Calculated properties

When tetragonal Mn<sub>3</sub>Co<sub>4</sub>Al [I4/mmm] is calculated with DFT-r2SCAN, the formation energy per atom is -0.23 eV/atom.
When triclinic MgIn<sub>2</sub>S<sub>4</sub> [P-1] is calculated with r²SCAN+rVV10, the formation energy per atom is -1.03 eV/atom.
We ran DFT-r2SCAN on hexagonal CuAs [P6<sub>3</sub>/mmc] and found that its formation energy per atom is 0.06 eV/atom.
We ran DFT-r2SCAN on tetragonal Pd<sub>9</sub>PtBi<sub>2</sub> [P4/mmm] and found that its formation energy per atom is -0.16 eV/atom.
We ran DFT-r2SCAN on CaO2 [Cmcm] and found that its formation energy per atom is -2.09 eV/atom. Experimentally, CaO2 (I4/mmm) has a formation enthalpy of -652.7 kJ/mol (298 K).
When tetragonal NiHfAsO<sub>6</sub> [P4<sub>2</sub>nm] is calculated with r²SCAN+U, the formation energy per atom is -2.02 eV/atom.
We ran DFT-r2SCAN on monoclinic Sc<sub>4</sub>MgZr [C2/m] and found that its formation energy per atom is 0.06 eV/atom.
We ran DFT-r2SCAN on tetragonal La<sub>5</sub>Sn<sub>3</sub> [I4/mcm] and found that its formation energy per atom is -0.83 eV/atom.
We ran r²SCAN+rVV10 on Ba2Cd3Bi4 [Cmce] and found that its formation energy per atom is -0.60 eV/atom.
When tetragonal MoCoZn<sub>2</sub> [P4mm] is calculated with DFT-r2SCAN, the formation energy per atom is 0.01 eV/atom.
When trigonal K<sub>2</sub>SnAs<sub>2</sub>S<sub>6</sub> [P-3] is calculated with r²SCAN+rVV10, the formation energy per atom is -0.74 eV/atom.
When hexagonal ordered Ba<sub>0.5</sub>Sr<sub>0.5</sub>Pt<sub>4</sub>B [P6/mmm] is calculated with DFT-r2SCAN, the formation energy per atom is -0.70 eV/atom.
We ran DFT-r2SCAN on orthorhombic Mg<sub>8</sub>IrZn<sub>2</sub> [Imm2] and found that its formation energy per atom is -0.14 eV/atom.
When rhombohedral K<sub>2</sub>Hg(SO<sub>4</sub>)<sub>2</sub> [R-3m] is calculated with DFT-r2SCAN, the formation energy per atom is -1.63 eV/atom.
We ran r²SCAN+rVV10 on LiHgI3 [Cmc21] and found that its formation energy per atom is -0.74 eV/atom.
We ran r²SCAN+rVV10 on monoclinic Ra<sub>2</sub>SnTe<sub>2</sub>S<sub>2</sub> [P2<sub>1</sub>/m] and found that its formation energy per atom is -1.49 eV/atom.
When CaMgRh4 [F-43m] is calculated with DFT-r2SCAN, the formation energy per atom is -0.34 eV/atom.
We ran DFT-r2SCAN on tetragonal BaAgIn<sub>6</sub> [P4/mmm] and found that its formation energy per atom is -0.35 eV/atom.
We ran DFT-r2SCAN on Ti3RhSi3 [Cmcm] and found that its formation energy per atom is -0.84 eV/atom.
When monoclinic Sc<sub>6</sub>P<sub>5</sub>Cl [C2/m] is calculated with DFT-r2SCAN, the formation energy per atom is -1.75 eV/atom.
We ran DFT-r2SCAN on orthorhombic Sr<sub>4</sub>CuSn<sub>8</sub> [Pmm2] and found that its formation energy per atom is -0.45 eV/atom.
We ran r²SCAN+rVV10 on trigonal K<sub>3</sub>BiAs<sub>6</sub>Se<sub>12</sub> [P-3] and found that its formation energy per atom is -0.50 eV/atom.
When orthorhombic Ti<sub>5</sub>Ir<sub>6</sub>Zn [Immm] is calculated with DFT-r2SCAN, the formation energy per atom is -0.88 eV/atom.
We ran r²SCAN+rVV10 on trigonal Sr<sub>3</sub>Mn<sub>2</sub>Cu<sub>2</sub>Sb<sub>4</sub> [P-3m1] and found that its formation energy per atom is -0.75 eV/atom.